[HSE06 ΔSCF on r2SCAN+rVV10 geometries] amorphous Ta2O5 with 4.7 OH per nm², C atom (in C6H17HfN2O; bonded to 3 H and C; one of 2 alike) of the adsorbed product of the step O-Hf(NEtMe)3* + H2O → O-Hf(NEtMe)2(OH)* + HNEtMe (earlier: Hf(NEtMe)4 binds at O-H and loses NEtMe as HNEtMe), coverage 0.79 per nm² (remark: not checked against measurements; one small patch, and a learned potential made the glass; the surface is metastable, as it has a lower form; the product may have lower forms): core-level C 1s binding-energy shift (relative to C bonded to 3 H and C in gaseous Hf(NEtMe)4) = -0.75 eV
[r²SCAN] TiAl in P4/mmm, free-standing 0.93 nm diameter [110] nanowire, indices of the four-atom cell, 12 atoms per repeat, as Al6Ti6 (remark: magnetic here, unlike the bulk, perhaps spuriously): mean change in bond length on relaxing from the ideal cut = -1.6 %, largest distance between nuclei across the wire = 8.1 Å
[HSE06 on r2SCAN geometries] amorphous In-Ga-Zn oxide (In:Ga:Zn = 1:4:1), O atom (bonded to 3 Ga and 1 Zn; 2.42 Å from the defect) at interstitial H (charge -1; as H on metal; nearest metals Ga at 1.6 Å, Ga at 1.6 Å, Ga at 2.5 Å, Ga at 3.1 Å and Ga at 3.3 Å) (remark: such values missed their lab check; a learned potential made the glass; usually not the lowest form at this charge; includes a lasting rearrangement of the glass; the sign means little, as η is near 1): quadrupole coupling C_Q of ¹⁷O = -2.36 MHz
[collision-limit rate theory on ωB97M-V//ωB97X-D3(BJ)] gas-phase ligand exchange Cu(dmap)2 + SiH3N(CH3)2 → Cu(N(CH3)2)(dmap) + SiH3OCH(CH2N(CH3)2)(CH3), dmap: 1-dimethylamino-2-propoxide (remark: not checked against measurements; no saddle was found, and the real rate may be far lower; a second search found a slower path, over a saddle): log10 of an upper bound on the rate constant in cm³ molecule⁻¹ s⁻¹ (100 °C, high-pressure limit) = -15.8, log10 of an upper bound on the rate constant in cm³ molecule⁻¹ s⁻¹ (200 °C, high-pressure limit) = -14.1, log10 of an upper bound on the rate constant in cm³ molecule⁻¹ s⁻¹ (300 °C, high-pressure limit) = -13.0, log10 of an upper bound on the rate constant in cm³ molecule⁻¹ s⁻¹ (400 °C, high-pressure limit) = -12.3